Computed values

[ωB97X-D3(BJ)] gaseous FeF(CO)3⁺, quintet, cation of: tricarbonylfluoroiron: largest C-Fe-F angle = 113 degrees
[r2SCAN] +2 charge state of a peroxide created by self-trapping of holes in a-Ga-Zn-O (Ga-to-Zn ratio of 2 to 1), charge +2, as a peroxide ion, with O bonded to Zn at 1.96 Å, Ga at 2.02 Å, and O bonded to Ga at 1.88 Å, Zn at 2.01 Å, Zn at 2.45 Å (remark: a learned potential made the glass; the holes would rather be in the valence band): O-O bond length = 1.486 Å, highest harmonic wavenumber of the defect's atoms, with the host held = 884 cm-1, mean Bader charge of that O = -0.72 e
[r2SCAN with HSE06 band edges] α-Si3N4 [P31c], Se on N's site, on the 6c site with 3 Si neighbours at a mean 1.73 Å (remark: a charge may not be stable; the host's gap may be too narrow; this method missed its lab check): transition level above valence band (-1/-2) = 4.96 eV, transition level below conduction band (-1/-2) = 1.17 eV
[harmonic transition-state theory on optB88-vdW//rev-vdW-DF2] reaction Al(CH3CH(CH2)CH3)* → Al* + CH3CH(CH2)CH3* on Al/Sc-terminated Al3Sc(111) precovered with 13.8 Al per nm², 1.16 nm² cell (remark: the same calculation in rev-vdW-DF2 missed its lab check on clean surfaces' barriers): log10 of the forward rate constant in s⁻¹ (200 °C) = 4.0, log10 of the forward rate constant in s⁻¹ (300 °C) = 5.4, log10 of the forward rate constant in s⁻¹ (400 °C) = 6.5, log10 of the backward rate constant in s⁻¹ (300 °C, per site at unit coverages) = 8.9
[HSE06] 4H-silicon carbide, defect pair of an oxygen interstitial and an oxygen interstitial, 4H polytype, charge -1, spin 1/2, about C1 symmetry, nucleus: O with 3 Si at 1.75 to 1.91 Å, part of the defect, 2.1 Å from the atom with the most spin (remark: this charge is never the stable one): principal ¹⁷O hyperfine value (smallest in size) = -1.19 MHz, principal ¹⁷O hyperfine value (middle in size) = -1.38 MHz, principal ¹⁷O hyperfine value (largest in size) = -158 MHz, core-polarization part of the isotropic ¹⁷O hyperfine coupling = 44.2 MHz
[ωB97X-D3(BJ)] gaseous InCl3(NH3)⁺, doublet, cation of: amminetrichloroindium: shortest In-Cl distance (center to ligand) = 2.246 Å, longest In-Cl distance (center to ligand) = 2.399 Å, In-N distance = 2.219 Å, smallest Cl-In-Cl angle = 68 degrees, largest Cl-In-Cl angle = 133 degrees, smallest Cl-In-N angle = 102 degrees
[transition-state theory on optB88-vdW//r2SCAN+rVV10] OH/H-terminated Si(100)-(2×1) (one of each per dimer, all OH on the same side of the dimer row), reaction OH* + BuSH → SBu* + H2O (BuSH = butanethiol), 1.18 nm² cell, gas at 10 Pa (remark: r2SCAN+rVV10 missed its lab check on sticking probabilities): Arrhenius activation energy of the reaction from the adsorbed state (250 °C) = 1.09 eV, log10 of the rate constant of the reaction from the adsorbed state in s⁻¹ (250 °C) = 1.4, log10 of the reverse rate constant in s⁻¹ (250 °C) = 2.5, log10 of the reaction probability per collision (250 °C) = -10.0
[r2SCAN-D4//ωB97X-D3(BJ)] the gas-phase dissociative electron attachment e⁻ + SiH3(StBu) → SiH3⁻ + StBu (remark: not checked against measurements): thermochemical threshold energy at 0 K = 2.15 eV